N2 dissociation (N2* → 2 N*) on Rh(211) with 9.4 preadsorbed NH per nm², 1.07 nm² cell by r2SCAN+rVV10//rev-vdW-DF2 (remark: the same calculation in rev-vdW-DF2 missed its lab check on clean surfaces' barriers; the layer rearranges into a higher form than its reference, and a lower one may exist; the barrier may be too high, as the path starts above the reactants' lowest state; the slab's lower magnetic state isn't used) => transition-state energy relative to the separately adsorbed products 1.02 eV
dissociation of adsorbed SiH4 into SiH3* and H* on the Ru/Si-terminated (110) surface of CsCl-type RuSi at a Cl precoverage of 8.2 nm⁻², 0.97 nm² cell by optB88-vdW//rev-vdW-DF2 (remark: the same calculation in rev-vdW-DF2 missed its lab check on clean surfaces' barriers; the surface itself rearranges; the layer rearranges into a lower form than its reference; the layer has a lower arrangement that the search missed; the layer rearranges into a higher form than its reference, and a lower one may exist; the search may have missed a lower arrangement of the layer) => transition-state energy relative to the separately adsorbed products 0.14 eV
reaction HCl* + O* → OH* + Cl* on Al-terminated θ-CuAl2(001) precovered with 13.7 O per nm², 1.46 nm² cell by r2SCAN+rVV10//rev-vdW-DF2 (remark: the same calculation in rev-vdW-DF2 missed its lab check on clean surfaces' barriers; the surface itself rearranges; the layer rearranges into a lower form than its reference; the layer has a lower arrangement that the search missed; the saddle has no imaginary mode on a rigid slab; the layer rearranges into a higher form than its reference, and a lower one may exist; may include a further rebuilding of the surface) => transition-state energy relative to the separately adsorbed products 2.18 eV
the reaction SiH4* + Cl* → SiH3* + HCl* on Ni/Si-terminated NiSi(111) precovered with 6.9 Cl per nm², 1.16 nm² cell by optB88-vdW//rev-vdW-DF2 (remark: the same calculation in rev-vdW-DF2 missed its lab check on clean surfaces' barriers; the surface itself rearranges; DFT didn't follow the whole path) => transition-state energy relative to the separately adsorbed products 1.35 eV